GFN1-xTB (tight binding) predicts that InBi3Te3 (space group R3m) has a C11 of 72.21 GPa, a C12 of 42.90 GPa, a C13 of 54.90 GPa, a C33 of 84.18 GPa and a C44 of -4.95 GPa.
EAM (force field) gives FeCoAgPb (space group F4̄3m) a C11 of 113.5 GPa, a C12 of 117.8 GPa and a C44 of 29.85 GPa.